DFT results

TaSnTi2O8 (Cmmm) was studied in r2SCAN+U, where its bulk over shear modulus equals 2.08, its longitudinal sound speed equals 7.64 km/s, its transverse sound speed equals 4.14 km/s, its mean sound speed equals 4.62 km/s, its Debye temperature equals 613 K and its minimum lattice thermal conductivity equals 1.8 W/(m K).
Sn2Al3RuSc3 (P-62m) was studied in r2SCAN (remark: metallic, and in good metals electrons carry most of the heat), where its bulk over shear modulus equals 1.53, its longitudinal sound speed equals 5.66 km/s, its transverse sound speed equals 3.34 km/s, its mean sound speed equals 3.70 km/s, its Debye temperature equals 409 K and its minimum lattice thermal conductivity equals 0.95 W/(m K).